In5P3AsSb in Cm, (001) plane strained biaxially by +0.75%; GW (G₀W₀@HSE06); calculated E_gap 0.76 eV